Crystal  System  Theory  Remark  Result
non-polar orthorhombic (Pbcn) HfO2 with Al on 6.25% of the cation sites, compensating vacancies on 1.56% of the O sites and uncompensated vacancies on 1.56% of the O sites  no applied stress, one SQS realization with cell contents Hf$_{30}$Al$_{2}$O$_{62}$  r²SCAN+rVV10  -  average effective coordination number of Al 5.4; average bond length of Al 1.907 Å; average effective coordination number of Hf 5.7; average bond length of Hf 2.076 Å; average effective coordination number of O 2.9; average bond length of O 2.063 Å
AlN in the flat-layer P6_3/mmc-type hexagonal structure (planarity imposed), 41.7% of cation sites occupied by Sc  lattice-matched in plane to wurtzite (0001), biaxially strained by +3%, one SQS supercell (Al$_{28}$Sc$_{20}$N$_{48}$)  r²SCAN+rVV10  -  average effective coordination number of Al 4.3; average bond length of Al 1.953 Å; average effective coordination number of Sc 4.7; average bond length of Sc 2.096 Å; average effective coordination number of N 4.4; average bond length of N 2.005 Å
Al$_{0.75}$Sc$_{0.25}$N, layered hexagonal, buckling suppressed by constraint, Ge dopant on 6.25% and compensating V$_{cation}$ on 2.08% of cation sites  no applied stress, one SQS realization with cell contents Al$_{32}$Sc$_{12}$Ge$_{3}$N$_{48}$  r²SCAN+rVV10  -  average effective coordination number of Al 4.5; average bond length of Al 1.961 Å; average effective coordination number of Sc 4.8; average bond length of Sc 2.101 Å; average effective coordination number of Ge 4.2; average bond length of Ge 1.915 Å
monoclinic (P21/c) ZrO2 with Al on 6.25% of the cation sites, Ce on 3.12% of the cation sites and compensating vacancies on 1.56% of the O sites  stress-free, one quasi-random Zr29Al2CeO63 cell  r²SCAN+rVV10  -  average effective coordination number of Al 5.3; average bond length of Al 1.934 Å; average effective coordination number of Zr 6.6; average bond length of Zr 2.137 Å; average effective coordination number of Ce 6.6; average bond length of Ce 2.254 Å
cubic (B1) AlN with 8.33% cation-site Be and 8.33% anion-site O substitution  no applied stress, one SQS realization with cell contents Al$_{44}$Be$_{4}$N$_{44}$O$_{4}$  r²SCAN+rVV10  -  average effective coordination number of Al 6.0; average bond length of Al 2.007 Å; average effective coordination number of Be 3.6; average bond length of Be 1.819 Å; average effective coordination number of N 5.8; average bond length of N 1.995 Å
AlN (wurtzite), Ga content 4.17% and La content 4.17% of cation sites  no applied stress, one SQS realization with cell contents Al$_{44}$Ga$_{2}$La$_{2}$N$_{48}$  r²SCAN+rVV10  -  average effective coordination number of Al 4.0; average bond length of Al 1.897 Å; average effective coordination number of Ga 4.0; average bond length of Ga 1.951 Å; average effective coordination number of La 4.0; average bond length of La 2.292 Å
AlN (wurtzite), Mg content 16.7% and Ta content 8.33% of cation sites  (0001) film, equibiaxial strain -2%, one SQS realization, cell contents Al$_{36}$Mg$_{8}$Ta$_{4}$N$_{48}$  r²SCAN+rVV10  -  average effective coordination number of Al 3.9; average bond length of Al 1.878 Å; average effective coordination number of Mg 3.9; average bond length of Mg 2.023 Å; average effective coordination number of Ta 3.9; average bond length of Ta 1.932 Å
AlN (wurtzite), B content 8.33% and Y content 8.33% of cation sites  no applied stress, one SQS realization with cell contents Al$_{40}$B$_{4}$Y$_{4}$N$_{48}$  r²SCAN+rVV10  -  average effective coordination number of Al 4.0; average bond length of Al 1.896 Å; average effective coordination number of B 3.4; average bond length of B 1.597 Å; average effective coordination number of Y 4.0; average bond length of Y 2.176 Å
Al$_{0.75}$Sc$_{0.25}$N in the flat-layer P6_3/mmc-type hexagonal structure (planarity imposed), 16.7% of cation sites occupied by Y  lattice-matched in plane to wurtzite (0001), biaxially strained by -1%, one SQS supercell (Al$_{28}$Sc$_{12}$Y$_{8}$N$_{48}$)  r²SCAN+rVV10  -  average effective coordination number of Al 3.3; average bond length of Al 1.853 Å; average effective coordination number of Y 4.3; average bond length of Y 2.186 Å; average effective coordination number of Sc 4.2; average bond length of Sc 2.055 Å
t-phase Hf$_{0.5}$Zr$_{0.5}$O$_{2}$ (P42/nmc) with 6.25% Al (cation-site basis) and 1.56% compensating O vacancies (O-site basis)  polar-phase (111) in-plane lattice, ε$_{∥}$ = +2%, this phase in its lowest-energy epitaxial orientation, single quasirandom Hf$_{15}$Zr$_{15}$Al$_{2}$O$_{63}$ supercell  r²SCAN+rVV10  the tetragonal cell is distorted, and is tetragonal only on average  average effective coordination number of Al 4.3; average bond length of Al 1.845 Å; average effective coordination number of Hf 6.0; average bond length of Hf 2.100 Å; average effective coordination number of Zr 6.7; average bond length of Zr 2.157 Å
t-phase HfO$_{2}$ (P42/nmc) with 6.25% Al (cation-site basis) and 1.56% compensating O vacancies (O-site basis)  polar-phase (111) in-plane lattice, ε$_{∥}$ = -1%, this phase in its lowest-energy epitaxial orientation, single quasirandom Hf$_{30}$Al$_{2}$O$_{63}$ supercell  r²SCAN+rVV10  the tetragonal cell is distorted, and is tetragonal only on average  average effective coordination number of Al 4.0; average bond length of Al 1.792 Å; average effective coordination number of Hf 6.5; average bond length of Hf 2.123 Å; average effective coordination number of O 3.2; average bond length of O 2.096 Å
wurtzite-structure AlN with 8.33% of its cation sites occupied by Y  (0001) film, equibiaxial strain +1%, one SQS realization, cell contents Al$_{44}$Y$_{4}$N$_{48}$  r²SCAN+rVV10  -  average effective coordination number of Al 4.0; average bond length of Al 1.908 Å; average effective coordination number of Y 4.1; average bond length of Y 2.204 Å; average effective coordination number of N 3.8; average bond length of N 1.915 Å